First-principles data

We ran r2SCAN meta-GGA on NaSr6NiTi2O12 in R32 (remark: the magnetic order is undecided) and found that its site magnetic moment (max.) is 1.87 μ_B, its volume magnetization μ_0M is 0.12 T and its magnetic energy difference ΔE = E_other − E_FM (lowest-energy other order) is -0.5 meV per magnetic atom. We ran r2SCAN+U on CaFeO(AsO4) in P212121 and found that its site magnetic moment (max.) is 3.83 μ_B, its volume magnetization μ_0M is 0.00 T and its magnetic energy difference ΔE = E_other − E_FM (lowest-energy other order) is -82 meV per magnetic atom. When NiAs-type vanadium monotelluride is calculated with r2SCAN+rVV10, the site magnetic moment (max.) is 2.52 μ_B, the volume magnetization μ_0M is 0.00 T and the magnetic energy difference ΔE = E_other − E_FM (lowest-energy other order) is -159.3 meV per magnetic atom. When Ba4Mo2O12Tc in R-3m is calculated with r2SCAN+U, the site magnetic moment (max.) is 1.60 μ_B, the volume magnetization μ_0M is 0.00 T and the magnetic energy difference ΔE = E_other − E_FM (lowest-energy other order) is -8 meV per magnetic atom. We ran r2SCAN meta-GGA on Co3Ni4 in Cmcm and found that its site magnetic moment (max.) is 2.04 μ_B, its volume magnetization μ_0M is 1.35 T, its abs((N_↑ − N_↓)/(N_↑ + N_↓)) at E_F is 59 % and its magnetic energy difference ΔE = E_other − E_FM (lowest-energy other order) is 16 meV per magnetic atom. When BeNiTi2 in Pmmn is calculated with r2SCAN meta-GGA, the site magnetic moment (max.) is 0.36 μ_B, the volume magnetization μ_0M is 0.27 T, the abs((N_↑ − N_↓)/(N_↑ + N_↓)) at E_F is 55 % and the magnetic energy difference ΔE = E_other − E_FM (lowest-energy other order) is 7 meV per magnetic atom. We ran r2SCAN meta-GGA on CoGe2Mn in P21/m and found that its site magnetic moment (max.) is 3.63 μ_B, its volume magnetization μ_0M is 0.77 T, its abs((N_↑ − N_↓)/(N_↑ + N_↓)) at E_F is 47 % and its magnetic energy difference ΔE = E_other − E_FM (lowest-energy other order) is 9 meV per magnetic atom. When CoV3W2Te12 in P3m1 is calculated with r2SCAN meta-GGA (remark: the magnetic order is undecided), the site magnetic moment (max.) is 1.29 μ_B, the volume magnetization μ_0M is 0.08 T, the abs((N_↑ − N_↓)/(N_↑ + N_↓)) at E_F is 40 % and the magnetic energy difference ΔE = E_other − E_FM (lowest-energy other order) is 0.0 meV per magnetic atom.